Simulation summary

When the band of the O-H stretch of weakly hydrogen-bonded OH bonded to Si (the lower in wavenumber of 2 such; one mode per cell) at the reacting site after the step Hf-O-H* + AlMe3 → Hf-O-AlMe2* + CH4 (earlier: HfCl4 binds at O-H and loses Cl as HCl, then H2O replaces the grafted group's Cl with OH, releasing HCl (three times)) on hydroxylated α-cristobalite SiO₂(101) (single silanols, 4.9 OH/nm²) (1.6 nm² per periodic cell) is calculated with rev-vdW-DF2 (remark: the product may have lower forms), the mean length of the bonds involved in the stretch is 0.977 Å.
When the band of the N-H stretch of hydrogen-bonded NH2 bonded to Hf and Si (one mode per cell) at the reacting site after the step N-H* + HfCl4 → N-HfCl3* + HCl on β-Si₃N₄(0001) with NH₂ and NH coverages of 6.0 and 6.0 nm⁻² (1.5 nm² per periodic cell) is calculated with r2SCAN+rVV10 (remark: the product may have lower forms), the mean length of the bonds involved in the stretch is 1.026 Å, the longitudinal interatomic force constant (Cartesian IFC) of the bond is 36.2 eV/Å² and the H-bond length d(H···Cl) is 2.21 Å.